DFT results

formula; space group; system; theory; remark; result
tetragonal ZrSiO4; I41/amd, tetragonal; tantalum interstitial (Ta_i); DD-RSH-CAM; "a lower state may be missing; spin-orbit coupling matters here, and is left out; less sure for a partly filled d or f shell; this method missed its lab check"; "(3+/2+) triple donor level above the valence band 4.72 eV; (3+/2+) triple donor level below the conduction band 3.28 eV; (2+/+) double donor level above the valence band 5.67 eV; (2+/+) double donor level below the conduction band 2.33 eV; (+/0) donor level above the valence band 6.21 eV; (+/0) donor level below the conduction band 1.79 eV"
orthorhombic ZrSi2; Cmcm, orthorhombic; chromium-on-zirconium substitution (Cr_Zr); optB86b-vdW on r²SCAN geometries; "not checked against measurements; may not be converged with the cell's size"; solution energy of Cr relative to bulk Cr and bulk Zr 2.98 eV